Computed values

## wurtzite Zn0.67Mg0.33O with Si on 2.08% of the cation sites and compensating vacancies on 2.08% of the cation sites, stress-free, one quasi-random Zn30Mg16SiO48 cell
r2SCAN results
remark: the same calculation in r2SCAN+rVV10 missed its lab check
electronic dielectric constant in the basal plane: 3.58
ε∞ (E ∥ c): 3.64

## phosphorus-substituted GaN in the wurtzite structure at an anion-site concentration of 2.08%, variable-cell relaxation to zero stress, Ga48PN47 supercell
HSE06 results
remark: the same calculation in r2SCAN+rVV10 missed its lab check
electronic dielectric constant in the basal plane: 5.19
ε∞ (E ∥ c): 5.34

## wurtzite Al0.67Sc0.33N co-doped with Mg (2.08% of cation sites) and Si (2.08% of cation sites), fully relaxed, single Al30Sc16SiMgN48 SQS
PBEsol results
remark: the same calculation in r2SCAN+rVV10 missed its lab check
electronic dielectric constant in the basal plane: 5.39
ε∞ (E ∥ c): 5.72

## wurtzite GaN co-doped with Mg (16.7% of cation sites) and Hf (16.7% of cation sites), (0001) film, 0% biaxial strain, one Ga32Mg8Hf8N48 SQS
PBEsol results
remark: the same calculation in r2SCAN+rVV10 missed its lab check
electronic dielectric constant in the basal plane: 6.08
ε∞ (E ∥ c): 6.32

## wurtzite GaN co-doped with Be (4.17% of cation sites) and Hf (4.17% of cation sites), fully relaxed, single Ga44Be2Hf2N48 SQS
LDA results
remark: the same calculation in r2SCAN+rVV10 missed its lab check
electronic dielectric constant in the basal plane: 5.74
ε∞ (E ∥ c): 5.93

## wurtzite Zn0.67Mg0.33O with Ga on 8.33% of the cation sites and compensating vacancies on 4.17% of the cation sites, stress-free, one quasi-random Zn26Mg16Ga4O48 cell
r2SCAN+rVV10 results
remark: this method missed its lab check
electronic dielectric constant in the basal plane: 3.58
ε∞ (E ∥ c): 3.64